Simulation summary

We ran HSE06 hybrid DFT on As on O's site in β-Ga2O3 (C2/m) (on the O site with 3 Ga neighbours at a mean 1.91 Å, net spin 1 μB at charge +2 and 0 μB at charge +1, in a metastable form at charge +1) (remark: one charge is never the lowest (negative U); such values missed their lab check) and found that its PL FWHM (0 K, electron capture, initial charge +2) is 0.50 eV. When Fe on Si's site in zinc-blende SiGe (F-43m) (an ordered alloy, net spin 5 μB at charge -1 and 4 μB at charge -2) is calculated with DD-r2SCAN (remark: such values missed their lab check), the PL band width W(0 K) for hole capture by the -2 state is 0.07 eV. When a Pd-for-Si substitution in 4H-CSi (on the hexagonal site of Si, net spin 0 μB at charge +2 and 1 μB at charge +1) is calculated with HISS (remark: such values missed their lab check), the PL FWHM (0 K, electron capture, initial charge +2) is 0.36 eV. When interstitial Ir in alpha-quartz O2Si (net spin 1 μB at charge 0 and 0 μB at charge -1) is calculated with r2SCAN meta-GGA (remark: such values missed their lab check), the PL FWHM (0 K, electron capture, initial charge 0) is 0.52 eV and the PL band width W(0 K) for hole capture by the -1 state is 0.53 eV. We ran HSE06 hybrid DFT on a Na-for-Ga substitution in wurtzite GaN (No. 186) (net spin 1 μB at charge -1 and 0 μB at charge -2) (remark: such values missed their lab check) and found that its PL FWHM (0 K, electron capture, initial charge -1) is 0.42 eV and its PL band width W(0 K) for hole capture by the -2 state is 0.33 eV. When Zr on Hf's site next to interstitial H in monoclinic HfO2 (P21/c) (net spin 1 μB at charge 0 and 0 μB at charge -1, in a metastable form at charge 0) is calculated with HSE06 hybrid DFT (remark: one charge is never the lowest (negative U); such values missed their lab check), the PL FWHM (0 K, electron capture, initial charge 0) is 0.64 eV. We ran r2SCAN meta-GGA on a Ti-for-Si substitution in β-N4Si3 (net spin 0 μB at charge 0 and 1 μB at charge -1) (remark: such values missed their lab check) and found that its PL FWHM (0 K, electron capture, initial charge 0) is 0.55 eV and its PL band width W(0 K) for hole capture by the -1 state is 0.56 eV. We ran HSE06 hybrid DFT on Sn on Si's site next to interstitial H in diamond cubic Si (Fd-3m) (net spin 1 μB at charge 0 and 0 μB at charge -1) (remark: one charge is never the lowest (negative U); such values missed their lab check) and found that its PL FWHM (0 K, electron capture, initial charge 0) is 0.11 eV and its PL band width W(0 K) for hole capture by the -1 state is 0.10 eV. We ran r2SCAN meta-GGA on a Ru-for-Al substitution in alpha-Al2O3 (No. 167) (net spin 1 μB at charge 0 and 0 μB at charge -1) (remark: such values missed their lab check) and found that its PL FWHM (0 K, electron capture, initial charge 0) is 0.70 eV and its PL band width W(0 K) for hole capture by the -1 state is 0.71 eV. We ran HISS on Ir on Ga's site in InGaZnO4 (P2/m) (with its cations ordered, net spin 1 μB at charge +3 and 0 μB at charge +2) (remark: such values missed their lab check) and found that its PL FWHM (0 K, electron capture, initial charge +3) is 0.50 eV. We ran HSE06 hybrid DFT on Ru on Ga's site in zinc-blende GaAs (F-43m) (net spin 1 μB at charge 0 and 2 μB at charge -1) (remark: the spin is unsure; such values missed their lab check) and found that its PL band width W(0 K) for hole capture by the -1 state is 0.12 eV. When a Ni-for-Al substitution in wurtzite AlN (No. 186) (net spin 3 μB at charge 0 and 2 μB at charge -1) is calculated with HISS (remark: such values missed their lab check), the PL FWHM (0 K, electron capture, initial charge 0) is 0.61 eV and the PL band width W(0 K) for hole capture by the -1 state is 0.58 eV. When Pt on Hf's site in HfZrO4 (Pc) (net spin 1 μB at charge -1 and 0 μB at charge -2, in a metastable form at charge -1) is calculated with DD-r2SCAN (remark: the host also self-traps holes; such values missed their lab check), the PL band width W(0 K) for hole capture by the -2 state is 0.48 eV.